First-principles data

Formula, Space group, System, Theory, Remark, Highest zone-center phonon frequency [cm⁻¹]
W-Mo-Ru compound WMoRu2, "Pmmm, orthorhombic", -, GGA-PBEsol, without LO-TO splitting, 229
Ca2PtPd, Fm-3m, -, r²SCAN, without LO-TO splitting, 224
Zn-Ti-Ga compound ZnTiGa2, "P4/mmm, tetragonal", -, PET-MAD-S 1.6 (machine-learned potential), without LO-TO splitting, 262
Ag4CsKRb2Te4, "C2/m, monoclinic", -, HSE, without LO-TO splitting, 141
thallium vanadium fluoride Tl2VF6, "Fm-3m, cubic", -, r²SCAN, "doubtful: the cells may be in different spin or electronic states, so their differences needn't come from the stated change; without LO-TO splitting", 601
IKPbSe, "R3m, rhombohedral", -, r²SCAN, without LO-TO splitting, 137
wurtzite beryllium sulfide, -, at 1.5 GPa, r²SCAN, without LO-TO splitting, 616
magnesium mercury telluride MgHg3Te4, "Amm2, orthorhombic", -, GGA-PBEsol, without LO-TO splitting, 245
Cd2Pb2S3Se, "R-3m, rhombohedral", +2.4% shear strain between [1-100] and [0001], GGA-PBEsol, without LO-TO splitting, 244
Co-Pd compound CoPd5, "P-62m, hexagonal", -, SevenNet-0 (machine-learned potential), without LO-TO splitting, 186
Co-Ni-Sn compound CoNiSn4, "R-3m, rhombohedral", -, GGA-PBEsol, without LO-TO splitting, 202
europium platinum silver germanide EuPtAgGe2, "I-4m2, tetragonal", -, GGA-PBEsol, not the ground state; without LO-TO splitting, 242
V2CGe, R3m, -, GGA-PBEsol, without LO-TO splitting, 691
yttrium indium gallium nitride YIn2GaN4, "P3m1, trigonal", -, r²SCAN, without LO-TO splitting, 662
Cs3F2Br, P-3m1, -, GGA-PBEsol, without LO-TO splitting, 197
C4HfSi2Ta, "P3m1, trigonal", -, SevenNet-0 (machine-learned potential), without LO-TO splitting, 832